{"formula": "NpSc2Ca3N6", "sg": "C2/m, #12", "xc": "r2SCAN", "ΔHf [eV atom⁻¹]": -1.7}